r2SCAN run on Rb2Bi4O11 (rubidium bismuth oxide) in C2/m finished: cell volume per atom = 18 A^3/atom
r2SCAN run on ScHfCo2Si2 (scandium hafnium cobalt silicide) in Pmn21 finished: cell volume per atom = 14 A^3/atom
r2SCAN run on ZrNbRu2 in Fm-3m finished: cell volume per atom = 16 A^3/atom
r2SCANh run on Zn5AlV5O17(CO4) in P1 finished: cell volume per atom = 11 A^3/atom
r2SCAN run on Sr3Pb2SnTe6 in C2/m finished: cell volume per atom = 36 A^3/atom
r2SCAN run on Zr-W-Mo-Re compound Zr4W3Mo3Re2 in R-3m finished: cell volume per atom = 18 A^3/atom
r2SCAN+rVV10 run on La12W4O25Cl10 in P1 finished: cell volume per atom = 16 A^3/atom
r2SCAN run on Ca8Ge11MoO32 in C2 finished: cell volume per atom = 12 A^3/atom
r2SCAN run on Ra3GaN3 (radium gallium nitride) in Cmcm finished: cell volume per atom = 24 A^3/atom
r2SCAN+rVV10 run on AgHfF7 (silver hafnium fluoride) in P21 finished: cell volume per atom = 13 A^3/atom
r2SCAN run on RbMoSbO6 in Ima2 finished: cell volume per atom = 15 A^3/atom
r2SCAN run on LiTaWO6 (lithium tantalum tungsten oxide) in R3 finished: cell volume per atom = 12 A^3/atom